AgAl₂Ta (P4/mmm, No. 123) was studied in LDA, where its formation energy equals -0.17 eV/atom.